Simulation summary

compound; space group; system; experiment; theory; remark; result
triclinic Mo3VS3Te5; P1; Bi_{Mo} defect (site 1 of 3), substituted fraction x = 1/6; -; r2SCAN+rVV10; -; "lattice parameter along the a axis 3.470 Å; b lattice parameter 6.072 Å; c-axis length 13.81 Å; doped-site bond distance d_avg, averaged over the 6 nearest neighbours 2.904 Å; per-atom volume change ΔV/V0 4.479 %"
Ta2Co; I4/mcm; Au substituting for Co, 1 in 8; -; r²SCAN; -; "lattice parameter along the a axis 6.152 Å; c-axis length 4.971 Å; doped-site bond distance d_avg, averaged over the 10 nearest neighbours 2.683 Å; per-atom volume change ΔV/V0 2.532 %"
BaRh3B2; P6/mmm; Ni substituting for Rh, 1 in 18; -; r²SCAN; -; "lattice parameter along the a axis 5.730 Å; c-axis length 2.957 Å; doped-site bond distance d_avg, averaged over the 4 nearest neighbours 2.169 Å; per-atom volume change ΔV/V0 -0.592 %"
Ir5Sn7; I4mm; Ru substituting for Ir (9-fold site), 1 in 15; -; r²SCAN; -; "lattice parameter along the a axis 8.579 Å; c-axis length 6.489 Å; doped-site bond distance d_avg, averaged over the 9 nearest neighbours 2.742 Å; per-atom volume change ΔV/V0 -0.177 %"
hexagonal SrZnSn; P63/mmc; -; -; r²SCAN; -; "lattice parameter along the a axis 4.605 Å; c-axis length 9.218 Å"
tetragonal Zr2Co2Al; P4/mbm; -; -; r²SCAN; -; "lattice parameter along the a axis 6.926 Å; c-axis length 3.315 Å"
rhombohedral YSc2AlO6; R3; -; -; r²SCAN; -; "lattice parameter along the a axis 5.304 Å; c-axis length 14.15 Å"
Li2O; Pnma; Fe substituting for Li (3-fold site), 1 in 16; -; r²SCAN; -; "lattice parameter along the a axis 5.111 Å; b lattice parameter 3.088 Å; c-axis length 5.948 Å; per-atom volume change ΔV/V0 3.454 %"
tolovkite (IrSbS); -; -; a = 6.036 Å (pyrite type, 298 K, ordered); r²SCAN; -; lattice parameter along the a axis 6.073 Å
orthorhombic Hg3ZnTe4; Amm2; As_{Te} defect (next to 3 Hg and 1 Zn), dopant: As, 6.25%; -; r²SCAN; -; "lattice parameter along the a axis 4.525 Å; b lattice parameter 9.060 Å; c-axis length 12.91 Å; doped-site bond distance d_avg, averaged over the 4 nearest neighbours 2.533 Å; per-atom volume change ΔV/V0 -1.805 %"
K3B6O10Cl; R3m; Cs substituting for K, 1 in 9; -; HSE06; -; "lattice parameter along the a axis 10.09 Å; c-axis length 9.065 Å; doped-site bond distance d_avg, averaged over the 6 nearest neighbours 2.996 Å; per-atom volume change ΔV/V0 1.630 %"
monoclinic Ga6AlBAs8; Pm; -; -; r²SCAN; -; "lattice parameter along the a axis 6.828 Å; b lattice parameter 3.935 Å; c-axis length 13.04 Å"
YIrAsO; P4/nmm; -; -; r²SCAN; -; "lattice parameter along the a axis 4.007 Å; c-axis length 8.144 Å"
orthorhombic Ca2RhNi3Sb4; C222; Fe_{Ni} defect (4-fold site), substituted fraction x = 1/9; -; r²SCAN; doubtful: the k-mesh, or the interpolation on it, may be too coarse; "lattice parameter along the a axis 6.266 Å; b lattice parameter 6.311 Å"
hexagonal NbAu2; P6/mmm; Sb_{Nb} defect, dopant: Sb, 25%; -; r²SCAN; -; "lattice parameter along the a axis 4.725 Å; c-axis length 2.782 Å; doped-site bond distance d_avg, averaged over the 14 nearest neighbours 3.041 Å; per-atom volume change ΔV/V0 3.902 %"
orthorhombic Ca5Cu2Cd; Fmmm; Li_{Cd} defect, substituted fraction x = 1/4; -; PBEsol; -; "lattice parameter along the a axis 11.03 Å; b lattice parameter 11.05 Å; c-axis length 14.57 Å; doped-site bond distance d_avg, averaged over the 10 nearest neighbours 3.421 Å; per-atom volume change ΔV/V0 0.769 %"
zinc-blende GaAs; F-43m; In substituting for Ga, 1 in 27; -; r²SCAN; -; "lattice parameter along the a axis 5.683 Å; doped-site bond distance d_avg, averaged over the 4 nearest neighbours 2.586 Å; per-atom volume change ΔV/V0 0.888 %"
InBi3Te4; I4/mmm; -; -; r²SCAN; -; "lattice parameter along the a axis 6.471 Å; c-axis length 12.76 Å"
triclinic CrSnS2; P-1; -; -; PBEsol; -; "lattice parameter along the a axis 3.304 Å; b lattice parameter 3.304 Å; c-axis length 8.369 Å"
cubic TiMn2; Fd-3m; -; -; r²SCAN; doubtful; lattice parameter along the a axis 6.798 Å
monoclinic MgSn3Zn4O8; Pm; F_{O} defect (site 8 of 8), substituted fraction x = 1/16; -; r2SCAN+D3(BJ); -; "lattice parameter along the a axis 6.743 Å; b lattice parameter 4.092 Å; c-axis length 9.213 Å; doped-site bond distance d_avg, averaged over the 4 nearest neighbours 2.251 Å; per-atom volume change ΔV/V0 -1.617 %"
ZrTiCoPd; P4mm; -; -; r²SCAN; -; "lattice parameter along the a axis 2.975 Å; c-axis length 7.016 Å; mass per unit volume 8.141 g/cm3; mean nearest-neighbor separation 2.617 Å; closest atom–atom distance 2.471 Å"
trigonal Sn2GeS2Se4; P3m1; -; -; r2SCAN+D3(BJ); -; "lattice parameter along the a axis 3.696 Å; c-axis length 18.28 Å"
orthorhombic Pt5Ag3; Cmmm; Li_{Ag} defect (next to 2 Ag and 10 Pt), dopant: Li, 16.7%; -; r²SCAN; -; "lattice parameter along the a axis 7.798 Å; b lattice parameter 8.111 Å; c-axis length 3.949 Å; doped-site bond distance d_avg, averaged over the 12 nearest neighbours 2.774 Å; per-atom volume change ΔV/V0 -1.673 %"
rhombohedral MgSc4AgZn2; R-3m; Hg_{Ag} defect, dopant: Hg, 14.3%; -; r²SCAN; -; "lattice parameter along the a axis 4.828 Å; c-axis length 23.70 Å; doped-site bond distance d_avg, averaged over the 8 nearest neighbours 2.941 Å; per-atom volume change ΔV/V0 0.329 %"
Heusler NbRu2Al; -; Fe_{Ru} defect, substituted fraction x = 1/16; -; r²SCAN; -; "lattice parameter along the a axis 6.140 Å; doped-site bond distance d_avg, averaged over the 8 nearest neighbours 2.631 Å; per-atom volume change ΔV/V0 -0.696 %"
HfSi; -; (001) film, about 8 Å thick; -; PBEsol; -; "lattice parameter along the a axis 3.765 Å; b lattice parameter 6.841 Å; mean nearest-neighbor separation 2.535 Å; distance between the outermost atomic planes 6.760 Å"
CoO8Cl2; -; S_{Cl} defect in a sheet, substituted fraction x = 1/6; -; r²SCAN; -; "lattice parameter along the a axis 4.804 Å; distance between the outermost atomic planes 6.285 Å; doped-site bond distance d_avg, averaged over the 4 nearest neighbours 1.479 Å; areal strain based on area per atom 0.131 %"
tetragonal MnGa3; P42/mnm; -; -; PBEsol; -; "lattice parameter along the a axis 6.151 Å; c-axis length 6.728 Å"
MgCu2SnSe4; P-42m; I substituting for Se, 6.25% I; -; r²SCAN; -; "lattice parameter along the a axis 5.845 Å; c-axis length 5.769 Å; doped-site bond distance d_avg, averaged over the 4 nearest neighbours 2.848 Å; per-atom volume change ΔV/V0 2.683 %"
tetragonal LaAg2SnGe; I4mm; Ga_{Ge} defect, substituted fraction x = 1/5; -; r²SCAN; -; "lattice parameter along the a axis 4.461 Å; c-axis length 11.44 Å; doped-site bond distance d_avg, averaged over the 5 nearest neighbours 2.613 Å; per-atom volume change ΔV/V0 -0.085 %"
Li3NbO4; I-43m; N substituting for O (next to 3 Li and 3 Nb), 1 in 16; -; HSE06; -; "lattice parameter along the a axis 8.410 Å; doped-site bond distance d_avg, averaged over the 6 nearest neighbours 2.294 Å; per-atom volume change ΔV/V0 0.902 %"